CuAl<sub>5</sub> in P-62m / DFT (PBEsol) / out-of-plane (c-axis) ρλ product: 5.325 10⁻¹⁶ Ω m²
RbNaAuSb in Ama2 / DFT (r2SCAN) / E<sub>form</sub>: -0.5 eV/atom
Ca<sub>3</sub>SeC<sub>3</sub> in P-6m2 / mBJ / m<sub>h</sub>* (harmonic average over directions): 0.822 mₑ
FeAu<sub>2</sub>Sb in I4/mmm / WC (remark: not the ground state) / magnetic moment: 0.7 μ_B/atom
GaSc<sub>2</sub>AlN<sub>4</sub> in Pmmm / hybrid DFT (HSE06) / V/N: 10 Å³ per atom
WPt3 in Pm-3m / DFT (r2SCAN) / E<sub>form</sub>: 0.0 eV/atom
Mg2GaPN4 in Pmn21, -1.6% biaxial strain in the (001) plane / r²SCAN+D3(BJ) / lowest optical phonon frequency at Γ (imaginary shown as negative): 155.7 cm^-1 / direction-averaged optical dielectric constant: 4.299 / n<sub>∞</sub> (orientational average): 2.073
CaScP in P4/nmm / DFT (r2SCAN) / out-of-plane (c-axis) ρλ product: 46.38 10⁻¹⁶ Ω m²
Ge<sub>2</sub>MgSe<sub>2</sub>Te in Immm / hybrid DFT (HSE06) / V/N: 23 Å³ per atom
AuBSe<sub>2</sub> in I-42d / SOGGA11 / V/N: 18 Å³ per atom
InAlP<sub>2</sub> in P-4m2, (110) plane strained biaxially by +1% / BEEF-vdW / E(ε) − E(0): 1.502 meV atom⁻¹ / average of the two in-plane principal stresses (tension taken as positive): 1.013 GPa
Ta<sub>2</sub>C in R-3m / DFT (r2SCAN) / crystal density: 14.83 g cm⁻³ / mean nearest-neighbor separation: 2.178 Å / cell length a: 3.110 Å / length of lattice vector c: 15.00 Å / mean distance d<sub>avg</sub> of the 3 nearest atoms from the Ta site: 2.178 Å; vs measured: Ta2C (P-3m1): density 15.04 g/cm³ (X-ray)
Bi2Se2IBr in Pm / TASK / CBM effective mass: 0.35 mₑ
KNa2BiBr6 in R3, +0.8% biaxial strain in the (0001) plane / hybrid DFT (HSE06) / computed energy gap: 4.5 eV
TlCl<sub>2</sub>Br in Cm / HSE06+D3 / computed energy gap: 3.0 eV
Be<sub>3</sub>Mg<sub>3</sub>S<sub>5</sub>Te in P3m1 / DFT (PBEsol) / E<sub>form</sub>: -1.0 eV/atom
InSCl in P2<sub>1</sub>/m / DD-RSH-CAM / computed direct band gap: 4.417 eV
In<sub>7</sub>NP<sub>6</sub> in I-4m2 / DFT (PBEsol) (remark: without LO-TO splitting) / top zone-centre optical mode: 390 cm^-1
Cu2InGaSe4 in I-4 / DFT (r2SCAN) / cell length a: 5.702 Å / length of lattice vector c: 11.40 Å / crystal density: 5.622 g cm⁻³ / mean nearest-neighbor separation: 2.441 Å
La2Cu in I4/mcm / PET-OMat-S (machine-learned potential) / elastic modulus C<sub>44</sub>: 13.71 GPa / ν (Hill average): 0.369 / longitudinal acoustic velocity (polycrystalline average): 2.808 km s⁻¹ / aggregate shear-wave velocity V<sub>S</sub>: 1.278 km s⁻¹ / Debye temperature from elastic constants: 140.6 K
MgBePb<sub>2</sub>P<sub>4</sub> in I-4 / DFT (r2SCAN) / computed direct band gap: 0.518 eV
SnHfO<sub>3</sub> in R3m, (0001) plane strained biaxially by -4.5% / hybrid DFT (HSE06) / computed energy gap: 3.7 eV
TaPt2S3Se3 in P3m1, -0.8% uniaxial strain along [1-100] / rVV10 / lowest optical phonon frequency at Γ (imaginary shown as negative): 22.20 cm^-1
Cs<sub>3</sub>VO<sub>4</sub> in I-42m / DFT (r2SCAN) / lowest optical phonon frequency at Γ (imaginary shown as negative): -33.59 cm^-1 / direction-averaged optical dielectric constant: 2.824 / n<sub>∞</sub> (orientational average): 1.680 / birefringence Δn (n<sub>e</sub> − n<sub>o</sub>): 0.001
TaMo2 in P4/mmm / DFT (r2SCAN) / cell length a: 3.192 Å / length of lattice vector c: 9.600 Å / crystal density: 12.66 g cm⁻³ / mean nearest-neighbor separation: 2.754 Å / mean interatomic distance between molybdenum and its 8 nearest neighbouring atoms: 2.759 Å
Hf<sub>2</sub>Si in I4/mcm / HSEsol (remark: without LO-TO splitting) / top zone-centre optical mode: 354 cm^-1
BeZn5SSe5 in Pm, at 1 GPa / B1WC / computed energy gap: 2.7 eV
LaPdNiZn in R3m / HSE12s (remark: without LO-TO splitting) / top zone-centre optical mode: 206 cm^-1
VFeSb in P6<sub>3</sub>/mmc / optB86b-vdW (remark: doubtful) / magnetic moment: 0.1 μ_B/atom
HgZn<sub>3</sub>Te<sub>4</sub> in Amm2 / HISS+SOC / computed direct band gap: 1.504 eV
MoSi2-type HfPd<sub>2</sub> / DFT (r2SCAN) / crystal density: 12.87 g cm⁻³ / mean nearest-neighbor separation: 2.788 Å / cell length a: 3.405 Å / length of lattice vector c: 8.712 Å / mean distance d<sub>avg</sub> of the 14 nearest atoms from the Hf site: 2.988 Å; vs measured: a = 3.399, c = 8.658 Å (MoSi2 type)
Ag<sub>2</sub>B<sub>2</sub>SeTe<sub>3</sub> in C2, (001) plane strained biaxially by -1.5% / DFT (PBEsol) (remark: doubtful) / direction-averaged optical dielectric constant: 11.71 / n<sub>∞</sub> (orientational average): 3.421